DFT results

1. VO2F(31-2) surface (No. 15): r2SCAN+U+rVV10 E_surf 0.38 J/m2